Hf2InGa2 (P4/mbm), (221) surface plane
functional: r2SCAN
E_surf: 1.42 J/m2